First-principles data

With HSE06, we obtain for substitutional chromium (Cr_Si) in diamond cubic silicon (lowest-energy structure taken separately for each charge) a defect level E(0/-1) − E_v, hydrostatic strain with ΔV/V₀ = -1.5% of 0.880 eV, a defect level E(0/-1) − E_v, hydrostatic strain with ΔV/V₀ = +1.5% of 0.891 eV, an ε(0/-1) − E_VBM at -2% (001) biaxial strain, lowest-energy orientation of 0.659 eV, an ε(0/-1) − E_VBM at +2% (001) biaxial strain, lowest-energy orientation of 0.644 eV, a defect level E(0/-1) − E_v in the most stable orientation, uniaxially stressed along [110] to -1% strain of 0.780 eV and a defect level E(0/-1) − E_v in the most stable orientation, uniaxially stressed along [110] to +1% strain of 0.781 eV.

With HSE06, we obtain for a vacancy of O in hexagonal La2O3 (P-3m1) (in its lowest form at each charge) (remark: the supercell may bias an open shell's anisotropy; not checked against measurements) a defect level E(+1/0) − E_v, hydrostatic strain with ΔV/V₀ = -1.5% of 4.176 eV, a defect level E(+1/0) − E_v, hydrostatic strain with ΔV/V₀ = +1.5% of 4.121 eV, a (+1/0) charge transition level above the VBM at -2% biaxial strain in the (001) plane of 4.087 eV, a (+1/0) charge transition level above the VBM at +2% biaxial strain in the (001) plane of 4.097 eV, an ε(+1/0) − E_VBM under [100] uniaxial stress at -1% strain of 4.113 eV and an ε(+1/0) − E_VBM under [100] uniaxial stress at +1% strain of 4.133 eV.

Calculations on a phosphorus substitutional on nitrogen next to fluorine in an interstitial position (P_N–F_i) in wurtzite gallium nitride (P6_3mc) (lowest-energy structure taken separately for each charge) with HSE06 (remark: not checked against measurements) yield a defect level E(+1/-1) − E_v, hydrostatic strain with ΔV/V₀ = -1.5% of 1.505 eV, a defect level E(+1/-1) − E_v, hydrostatic strain with ΔV/V₀ = +1.5% of 1.494 eV, a (+1/-1) charge transition level above the VBM at -2% biaxial strain in the (001) plane of 1.487 eV, a (+1/-1) charge transition level above the VBM at +2% biaxial strain in the (001) plane of 1.370 eV, a defect level E(+1/-1) − E_v in the most stable orientation, uniaxially stressed along [100] to -1% strain of 1.461 eV and a defect level E(+1/-1) − E_v in the most stable orientation, uniaxially stressed along [100] to +1% strain of 1.477 eV.

Calculations on Ta on Zr's site in monoclinic ZrO2 (P21/c) (in its lowest form at each charge) with HSE06 (remark: the supercell may bias an open shell's anisotropy; not checked against measurements) yield a defect level E(+1/0) − E_v, hydrostatic strain with ΔV/V₀ = -1.5% of 4.659 eV, a defect level E(+1/0) − E_v, hydrostatic strain with ΔV/V₀ = +1.5% of 4.597 eV, a (+1/0) charge transition level above the VBM at -2% biaxial strain in the (001) plane of 4.767 eV, a (+1/0) charge transition level above the VBM at +2% biaxial strain in the (001) plane of 4.524 eV, an ε(+1/0) − E_VBM under [100] uniaxial stress at -1% strain of 4.662 eV and an ε(+1/0) − E_VBM under [100] uniaxial stress at +1% strain of 4.571 eV.

Calculations on a native oxygen interstitial (O_i) in α-quartz silica (P3_221) (lowest-energy structure taken separately for each charge) with HSE06 (remark: the supercell may bias an open shell's anisotropy; not checked against measurements) yield a defect level E(0/-1) − E_v, hydrostatic strain with ΔV/V₀ = -1.5% of 4.163 eV, a defect level E(0/-1) − E_v, hydrostatic strain with ΔV/V₀ = +1.5% of 4.208 eV, a (0/-1) charge transition level above the VBM at -2% biaxial strain in the (001) plane of 4.169 eV, a defect level E(0/-1) − E_v in the most stable orientation, uniaxially stressed along [100] to -1% strain of 4.164 eV and a defect level E(0/-1) − E_v in the most stable orientation, uniaxially stressed along [100] to +1% strain of 4.157 eV.

With HSE06, we obtain for a nitrogen substitutional on oxygen next to a missing oxygen atom (N_O–v_O) in β-gallium oxide (lowest-energy structure taken separately for each charge) (remark: its two charges lie on unlike sites or axes; not checked against measurements) a defect level E(+1/-1) − E_v, hydrostatic strain with ΔV/V₀ = -1.5% of 3.159 eV, a defect level E(+1/-1) − E_v, hydrostatic strain with ΔV/V₀ = +1.5% of 3.264 eV, a (+1/-1) charge transition level above the VBM at -2% biaxial strain in the (001) plane of 3.135 eV, a (+1/-1) charge transition level above the VBM at +2% biaxial strain in the (001) plane of 3.215 eV, an ε(+1/-1) − E_VBM under [100] uniaxial stress at -1% strain of 3.245 eV and an ε(+1/-1) − E_VBM under [100] uniaxial stress at +1% strain of 3.176 eV.

With HSE06, we obtain for an iron substitutional on zinc (Fe_Zn) in wurtzite zinc oxide (P6_3mc) (lowest-energy structure taken separately for each charge) (remark: not checked against measurements) a defect level E(+1/0) − E_v, hydrostatic strain with ΔV/V₀ = -1.5% of 2.487 eV, a (+1/0) charge transition level above the VBM at -2% biaxial strain in the (001) plane of 2.456 eV, a defect level E(+1/0) − E_v in the most stable orientation, uniaxially stressed along [100] to -1% strain of 2.466 eV and a defect level E(+1/0) − E_v in the most stable orientation, uniaxially stressed along [100] to +1% strain of 2.479 eV.

Calculations on N on C's site next to interstitial O in 4H-SiC (P63mc) (in its lowest form at each charge) with HSE06 (remark: its two charges lie on unlike sites or axes; not checked against measurements) yield a defect level E(+1/-1) − E_v, hydrostatic strain with ΔV/V₀ = -1.5% of 1.892 eV, a defect level E(+1/-1) − E_v, hydrostatic strain with ΔV/V₀ = +1.5% of 1.886 eV, a (+1/-1) charge transition level above the VBM at -2% biaxial strain in the (001) plane of 1.704 eV, a (+1/-1) charge transition level above the VBM at +2% biaxial strain in the (001) plane of 1.875 eV, a defect level E(+1/-1) − E_v in the most stable orientation, uniaxially stressed along [100] to -1% strain of 1.872 eV and a defect level E(+1/-1) − E_v in the most stable orientation, uniaxially stressed along [100] to +1% strain of 1.904 eV.